First-principles data

We ran vdW-DF-cx on ordered Zn₀.₈Hg₀.₂Se₀.₂Te₀.₈ (space group P1, #1) (remark: doubtful: it includes the strain energy of another functional's geometry) and found that its ΔE_mix vs. I4̄ Zn₅SeTe₄ and I4̄ Hg₅SeTe₄ is -2.143 meV atom⁻¹.